## zinc-blende gallium(III) phosphide, vanadium-on-gallium substitution, lowest-energy structure taken separately for each charge
DD-r2SCAN results
remark: not checked against measurements
lowest eigenvalue of the elastic dipole tensor in charge state -1, with the Fermi level at the VBM (positive for lattice expansion): 0.9 eV
intermediate principal component of the defect elastic dipole in charge state -1, Fermi energy at the valence-band maximum, positive for a defect that expands the host: 0.9 eV
maximum eigenvalue of the elastic dipole tensor Pij for q = -1 and EF = E_VBM (positive = expansive): 4.8 eV

## gaseous MgCp2(OH2), name: aquabis(cyclopentadienyl)magnesium
PBE0-D3(BJ)//ωB97X-D3(BJ) results
remark: not checked against measurements
ionization energy without geometry relaxation: 7.34 eV
AIE: 7.09 eV

## hexagonal gallium(III) nitride, silicon-on-nitrogen substitution, neutral spin-1/2 defects at 1×10²⁰ cm⁻³, direction-averaged
r2SCAN + T-matrix and Boltzmann transport results
remark: this method missed its lab check; leaves out scattering by the defect's spin or reorientation; the change in the bonds probably reaches beyond the atoms calculated
suppression of the phonon thermal conductivity at 300 K: 68 %
increase in inverse thermal conductivity at 300 K: 8.7 m K/kW

## gaseous SnCl2(C2H4), name: dichloro(ethylene)tin
binary-encounter-Bethe (BEB) theory on G0W0 levels//ωB97X-D3(BJ) results
remark: not checked against measurements
peak position of the electron-impact ionization cross section: 64 eV